Computed values

crystal	case	functional	remark	⁷¹Ga quadrupolar coupling constant C_Q [MHz]
melt-quenched amorphous InGaZnO4 (quench rate 270 K/ps)	Ga atom (bonded to 4 O; 3.28 Å from the defect) at interstitial H (charge +1; as a hydroxyl; nearest metals Zn at 2.5 Å, In at 2.8 Å, In at 2.8 Å, Ga at 3.0 Å and In at 3.1 Å)	LAK on r2SCAN geometries	such values missed their lab check; a learned potential made the glass	18.9